r2SCAN+rVV10//rev-vdW-DF2 predicts that the reaction Rh(cod)(Cp)* → Rh(cod)* + (Cp)* on Rh(111) precovered with 5.7 NH per nm² (1.57 nm² cell, cod: 1,5-cyclooctadiene) (remark: the same calculation in rev-vdW-DF2 missed its lab check on clean surfaces' barriers; the barrier may be too high, as the path starts above the reactants' lowest state; a lower path may have been missed; the slab's lower magnetic state isn't used) has a barrier height from the adsorbed reactant to the transition state of 2.33 eV and a transition-state energy relative to the gas-phase reactant of 1.06 eV.
RPBE//rev-vdW-DF2 predicts that Ir(CH2CHCH2)(CO)3* → Ir(CH2CCH2)(CO)3* + H* on Ir(111) precovered with 7.4 O/nm² (cell cross-section 1.61 nm^2) (remark: a ligand is bound by another atom than usual; an adsorbed state may be short-lived; the barrier may be far too high, as the path may not begin at the reactant's lowest pose) has a barrier height from the adsorbed reactant to the transition state of 1.00 eV.
rev-vdW-DF2 gives the reaction Ru(C2H5)Cp(CO)2* → Ru(C2H5)(CO)2* + (Cp)* on Ru(0001) precovered with 5.0 C2H5 per nm² (cell cross-section 1.59 nm^2) (remark: this method missed its lab check on clean surfaces' barriers; the layer rearranges into a higher form than its reference, and a lower one may exist; the search may have missed a lower arrangement of the layer; only an estimate, as no saddle converged) a barrier height from the adsorbed reactant to the transition state of 1.91 eV and a transition-state energy relative to the gas-phase reactant of 0.77 eV.
RPBE//rev-vdW-DF2 predicts that the elementary reaction SiHCl3* → SiCl3* + H* on the Si-terminated (111) surface of C54-phase TiSi2 at a preadsorbed F coverage of 13.2 nm⁻² (cell cross-section 1.36 nm^2) (remark: the surface itself rearranges; the layer rearranges into a lower form than its reference; the barrier may be too high, as the path starts above the reactants' lowest state; counts from the reactant's rearranged layer; the top may be too high, as its layer is in a higher form than the reactant's; the search may have missed a lower arrangement of the layer; may include a further rebuilding of the surface; the layer is metastable; the reactant is unbound in this method, so this means little) has a barrier height from the adsorbed reactant to the transition state of 2.78 eV.
r2SCAN+rVV10//rev-vdW-DF2 predicts that the reaction AlH2(N(CH3)3)* → AlH2* + N(CH3)3* on Al/Ru-terminated RuAl(110) (remark: the same calculation in rev-vdW-DF2 missed its lab check; the slab's lower magnetic state isn't used) has a barrier height from the adsorbed reactant to the transition state of 1.84 eV.
optB88-vdW//rev-vdW-DF2 predicts that adsorbed CH2NH2 → adsorbed CHNH2 + adsorbed H on θ-CuAl2(101) with Al/Cu termination (remark: the same calculation in rev-vdW-DF2 missed its lab check) has a barrier height from the adsorbed reactant to the transition state of 1.39 eV.
rev-vdW-DF2 gives the reaction Mo(CH2CHCH2)Cp(CO)2* → Mo(CH2CHCH2)Cp(CO)* + CO* on Mo(110) precovered with 9.1 NH per nm² (cell cross-section 1.75 nm^2) (remark: this method missed its lab check on clean surfaces' barriers; the layer has a lower arrangement that the search missed) a barrier height from the adsorbed reactant to the transition state of 1.14 eV, a transition-state energy relative to the gas-phase reactant of -1.89 eV and a ΔΔE_TS (covered − clean, each vs. gas phase) of 2.90 eV.
optB88-vdW//rev-vdW-DF2 gives the reaction SiH4* → SiH3* + H* on Si-terminated PtSi(011) (axes b < a < c) precovered with 3.8 CH3 per nm² (cell cross-section 1.58 nm^2) (remark: the same calculation in rev-vdW-DF2 missed its lab check on clean surfaces' barriers) a barrier height from the adsorbed reactant to the transition state of 0.69 eV, an activation energy of the reverse reaction from the separately adsorbed products of 1.86 eV and a transition-state energy relative to the gas-phase reactant of 0.36 eV.
RPBE//rev-vdW-DF2 predicts that Pt(CH2CHCH2)2* dissociation to Pt(CH2CHCH2)(CH2CHCH)* + H* at the (111) surface of platinum has a barrier height from the adsorbed reactant to the transition state of 0.95 eV and a transition-state energy relative to the gas-phase reactant of -0.26 eV.
RPBE//rev-vdW-DF2 predicts that the reaction Ni(Cp)* → Ni* + (Cp)* on Ni/Si-terminated NiSi(010) (axes b < a < c) has a barrier height from the adsorbed reactant to the transition state of 0.81 eV.
r2SCAN+rVV10//rev-vdW-DF2 predicts that the reaction Me-amd* → CH3NC(CH3)NCH2* + H* on Co(0001) (Me-amd: N,N'-dimethylacetamidinate) (remark: the same calculation in rev-vdW-DF2 missed its lab check) has a barrier height from the adsorbed reactant to the transition state of 0.75 eV.
optB88-vdW//rev-vdW-DF2 gives the reaction Al(Me-amd)(CH3)* → Al(CH3)* + Me-amd* on Al-terminated NiAl(100) (Me-amd: N,N'-dimethylacetamidinate) (remark: the same calculation in rev-vdW-DF2 missed its lab check) a barrier height from the adsorbed reactant to the transition state of 0.76 eV.
optB88-vdW//rev-vdW-DF2 predicts that the reaction Al(hfac)(CH3)* → Al(CH3)* + hfac* on Al/Cu-terminated η2-CuAl(001) (axes b < c < a) (hfac: hexafluoroacetylacetonate) (remark: the same calculation in rev-vdW-DF2 missed its lab check; a lower path, on which other bonds change too, may exist) has a barrier height from the adsorbed reactant to the transition state of 2.00 eV.
optB88-vdW//rev-vdW-DF2 predicts that the reaction Ni(CH2CHCH2)(Cp)* → Ni(CH2CHCH)(Cp)* + H* on Si-terminated NiSi2(111) precovered with 7.8 Cl per nm² (cell cross-section 1.15 nm^2) (remark: the same calculation in rev-vdW-DF2 missed its lab check on clean surfaces' barriers; the surface itself rearranges; the layer rearranges into a higher form than its reference, and a lower one may exist) has a barrier height from the adsorbed reactant to the transition state of 2.31 eV and a transition-state energy relative to the gas-phase reactant of 1.46 eV.
r2SCAN+rVV10//rev-vdW-DF2 predicts that MoOI4(a) → MoI4(a) + O(a) on the Si-terminated (110) face of Mo5Si3 (remark: the same calculation in rev-vdW-DF2 missed its lab check; the barrier may be far too high, as the path may not begin at the reactant's lowest pose) has a barrier height from the adsorbed reactant to the transition state of 0.63 eV and a transition-state energy relative to the gas-phase reactant of -4.28 eV.
r2SCAN+rVV10//rev-vdW-DF2 gives the reaction CH2CC* → CHCC* + H* on Hf/N-terminated HfN(100) (remark: the same calculation in rev-vdW-DF2 missed its lab check) a barrier height from the adsorbed reactant to the transition state of 1.27 eV.
rev-vdW-DF2 predicts that the reaction Al(CH3)3* → Al(CH3)2* + CH3* on Al-terminated γ-TiAl(110) precovered with 17.5 Al per nm² (cell cross-section 1.37 nm^2) (remark: this method missed its lab check on clean surfaces' barriers; an adsorbed state may be short-lived) has a barrier height from the adsorbed reactant to the transition state of 0.06 eV and an activation energy of the reverse reaction from the separately adsorbed products of 0.14 eV.
rev-vdW-DF2 gives the surface reaction SiBr3I(a) → SiBr2I(a) + Br(a) on the Si termination of HfSi(210) (unit cell axes b < c < a) (remark: this method missed its lab check; an adsorbate has partly split; a pose with a barely broken bond is lower; a lower path, on which other bonds change too, may exist; the barrier may be too low, as DFT didn't follow the whole path; it probably has a faster way to split) a barrier height from the adsorbed reactant to the transition state of 0.19 eV.
r2SCAN+rVV10//rev-vdW-DF2 predicts that the elementary step SiH3Cl* → SiH2Cl* + H* on the Si-terminated (110) surface of Mo3Si at a preadsorbed Si coverage of 8.9 nm⁻² (cell cross-section 1.35 nm^2) (remark: the same calculation in rev-vdW-DF2 missed its lab check on clean surfaces' barriers) has a barrier height from the adsorbed reactant to the transition state of 0.39 eV, an activation energy of the reverse reaction from the separately adsorbed products of 1.48 eV and a transition-state energy relative to the gas-phase reactant of 0.00 eV.
rev-vdW-DF2 predicts that the reaction Sc(cyclo[C(CH2)CHCHCHCH])(MeCp)2* → Sc(MeCp)2* + cyclo[C(CH2)CHCHCHCH]* on Sc/Si-terminated ScSi(010) (axes c < a < b) (remark: this method missed its lab check; an adsorbate's ring lies on the surface, and has nearly left its metal) has a barrier height from the adsorbed reactant to the transition state of 0.50 eV.
r2SCAN+rVV10//rev-vdW-DF2 gives the reaction Co(iPr-dad)2* → Co(CH3CH(CH3)NCHCNCH(CH3)CH3)(iPr-dad)* + H* on Si-terminated CoSi2(111) precovered with 4.0 CH3 per nm² (1.49 nm² cell, iPr-dad: 1,4-diisopropyl-1,4-diazabutadiene) (remark: the same calculation in rev-vdW-DF2 missed its lab check on clean surfaces' barriers; the layer rearranges into a higher form than its reference, and a lower one may exist) a barrier height from the adsorbed reactant to the transition state of 0.64 eV and a ΔΔE_TS (covered − clean, each vs. gas phase) of 0.35 eV.
r2SCAN+rVV10//rev-vdW-DF2 gives the surface reaction CH3CH(CH3)CH3* → CH3CH(CH2)CH3* + H* on aluminum-terminated D023-ZrAl3(110) (remark: the same calculation in rev-vdW-DF2 missed its lab check) a barrier height from the adsorbed reactant to the transition state of 1.43 eV and a transition-state energy relative to the gas-phase reactant of 1.09 eV.